Computed values

Within PET-OMAD-S (machine-learned potential), cubic InN is found to have a maximum zone-centre vibrational frequency of the computational cell of 557.2 cm-1.